Crystal; Symmetry; System; Functional; Remark; Result
monoclinic TiHfPbCaO6; Pm; at 6 gigapascals; GLLB-SC; doubtful; hole mass (harmonic mean over directions) 0.976 m_e
orthorhombic potassium lanthanum zirconium oxide KLaZr2O6; Pmm2; -; DFT (LDA); doubtful; hole mass (harmonic mean over directions) 2.101 m_e
orthorhombic SnCsClI2; Pmmm; uniaxial strain ∥ [010]: -1.5%, transverse dimensions constant; LAK; -; hole mass (harmonic mean over directions) 0.390 m_e
orthorhombic TlSbTi2O6; Amm2; -; mBJ; doubtful; hole mass (harmonic mean over directions) 0.759 m_e
tetragonal Ga4PAs3; I-42m; -; TASK; -; hole mass (harmonic mean over directions) 0.164 m_e
orthorhombic Ge4SSe3; Pmc21; uniaxial strain ∥ [100]: -3%, transverse dimensions constant; rev-vdW-DF2; -; "hole mass (harmonic mean over directions) 0.315 m_e; energy relative to the unstrained cell 6.344 meV/atom; uniaxial stress, positive in tension -2.951 GPa"
MgZn2O3; P3m1; -; mBJ; -; hole mass (harmonic mean over directions) 1.368 m_e
rhombohedral gallium indium oxide GaIn3O6; R3; lattice parameters set to ScIn3O6 values; DFT-PBEsol; doubtful; hole mass (harmonic mean over directions) 1.653 m_e
B2CS; P3m1; -; DFT-PBEsol; -; hole mass (harmonic mean over directions) 0.540 m_e
hexagonal BN; P63/mmc; -; DFT (LDA); doubtful; hole mass (harmonic mean over directions) 1.093 m_e
monoclinic scandium indium yttrium nitride ScInYN3; C2/m; -; DFT (LDA); doubtful; hole mass (harmonic mean over directions) 0.389 m_e
rhombohedral TiMg2GeO6; R3; -; DFT-PBE; -; hole mass (harmonic mean over directions) 1.646 m_e
monoclinic Zn4Se2STe; Pm; +1.5% isotropic strain within the (010) plane; DFT-PBEsol; -; "hole mass (harmonic mean over directions) 0.219 m_e; energy relative to the unstrained cell 3.331 meV/atom; mean in-plane stress, positive in tension 1.762 GPa"
Zr2S3Se; -; sheet, -0.8% biaxial strain in its plane; DFT-r2SCAN; doubtful; hole mass (harmonic mean over directions) 1.190 m_e
monoclinic bismuth scandium indium nitride Bi2ScIn3N6; C2; -; DFT (LDA); doubtful; hole mass (harmonic mean over directions) 0.317 m_e
monoclinic SnSi3O8; C2/m; lattice parameters set to GeSi3O8 values; DFT-PBE; -; hole mass (harmonic mean over directions) 1.305 m_e